Calculated properties

With DFT-r2SCAN, we obtain for Sr₇Au₅ [#12] a D_calc of 6.32 g/cm3, an E_compound − E_competing phases of 40 meV atom⁻¹, a cohesive energy E_c of 3.15 eV per atom and a density of states at the Fermi energy of 0.51 per eV per atom.

With Boltzmann equation in r2SCAN, we obtain for LiCuO [#139] a coherence fraction κ_C/(κ_P + κ_C) at 300 K from r2SCAN BTE calculations of 3.90 %, a ratio of largest to smallest principal lattice thermal conductivity at 300 K from the phonon Boltzmann equation at the r²SCAN level of 1.24, a κ_lat along the lowest-conductivity axis (T = 300 K, BTE, r²SCAN) of 6.67 W/m·K, an average relative linewidth ⟨Γ/ω⟩ at 300 K from the r2SCAN phonon Boltzmann equation of 2.27 % and an average lattice thermal conductivity at 300 K (r2SCAN) of 7.71 W/m·K.

Calculations on Ag₂HgSnSeS₃ [#8] with r2SCAN+rVV10 yield a volume of 25.0 Å³/atom.

Calculations on Sr2Zr7O16 [R-3] with Boltzmann equation in r2SCAN yield a coherence fraction κ_C/(κ_P + κ_C) at 300 K from r2SCAN BTE calculations of 11.93 %, a ratio of largest to smallest principal lattice thermal conductivity at 300 K from the phonon Boltzmann equation at the r²SCAN level of 1.18, a κ_lat along the lowest-conductivity axis (T = 300 K, BTE, r²SCAN) of 5.67 W/m·K, a mode-averaged phonon linewidth normalized by frequency at 300 K with the r2SCAN meta-GGA of 2.3 % and an average lattice thermal conductivity at 300 K from the Boltzmann transport equation with r2SCAN of 6.02 W/m·K.